Calculated properties

According to PET-OMat-S (machine-learned potential), WAlN2 (P3m1) has a bulk modulus K of 235 GPa.